{"formula": "Ba2SrGa2AsP3", "sg": "Cm", "xc": "PBEsol", "theoretical electronic band gap [eV]": 0.00}
{"formula": "BaCdO2", "sg": "P3121", "xc": "BEEF-vdW", "E_f [eV/atom]": -1.89}
{"formula": "Ba2Mg3CdSb4", "sg": "C222", "xc": "SCAN", "remark": "doubtful: it includes the strain energy of another functional's geometry", "formation energy referenced to the I4/mmm phases of BaMg2Sb2 and BaCd2Sb2 [meV atom⁻¹]": -7.029}
{"formula": "AgNi2Sn", "sg": "P4/mmm", "xc": "PET-OMat-S (machine-learned potential)", "elastic constant C44 [GPa]": 70.03, "VRH Poisson's ratio": 0.355, "polycrystalline longitudinal sound velocity [km s⁻¹]": 4.401, "isotropic aggregate V_S [km s⁻¹]": 2.087, "Θ_D (elastic) [K]": 284.8}
{"formula": "CsBaCO3F", "sg": "P-6m2", "xc": "HSE06", "average volume per atom [A^3/atom]": 20.0}
{"formula": "RbKLiRhH6", "sg": "P3m1", "xc": "PBEsol", "E_f [eV/atom]": -0.43}
{"formula": "SnMoS4", "sg": "Cm", "case": "on the lattice of SnMoSe4", "xc": "HSE06", "theoretical electronic band gap [eV]": 0.00}
{"formula": "BaCu2As2", "sg": "P4/nmm", "case": "+3.6% shear strain between [001] and [100]", "xc": "HSE03", "density of states N(E) averaged over approximately E_F ± 0.2 eV [states/eV per atom]": 0.330, "E_strained − E_unstrained [meV atom⁻¹]": 4.685, "τ [GPa]": 2.067}